First-principles data

r2SCAN+rVV10 gives a C atom (bonded to O and Co; C-O 1.17 Å, C-Co 1.74 Å; one of 2 alike) of intact adsorbed dicobalt hexacarbonyl tert-butylacetylene on Al2O3(0001) (α phase, clean surface) (adsorbed at an areal density of 0.73/nm²) (remark: a bond of the surface opens) a z − z(top heavy atom of the adsorbate-free surface) of 2.6 Å.